Calculated properties

TaCrP₄ (Cm) / DFT-r2SCAN / bulk modulus K 133 GPa
silver chromium disulfide (AgCrS₂) (R3̄m) / DFT-r2SCAN / bulk modulus K 77 GPa
TiNbCo₄ (F4̄3m) / DFT-r2SCAN / bulk modulus K 197 GPa
SrLaPd₄ (F4̄3m) / DFT-r2SCAN / bulk modulus K 102 GPa
Ca₂PtIrO₆ (C2/m) / DFT-r2SCAN / bulk modulus K 175 GPa
ilmenite-type NiMnO₃ (R3̄) / r2SCAN+U / bulk modulus K 206 GPa
MgH₂Se₂O₈ (P2₁/c) / DFT-r2SCAN / bulk modulus K 34 GPa
Y₄Fe₂InGe₄ (C2/m) / DFT-r2SCAN / bulk modulus K 86 GPa
Mg₂NiIr₃Sn₄ (P4̄m2) / DFT-r2SCAN / bulk modulus K 116 GPa
LaFeGe₃ (I4mm) / DFT-r2SCAN / bulk modulus K 85 GPa
orthorhombic yttrium tungstate (Pbcn) / DFT-r2SCAN / bulk modulus K 34 GPa
Pd4Pt2Au3 (C2/m) / DFT-r2SCAN / bulk modulus K 191 GPa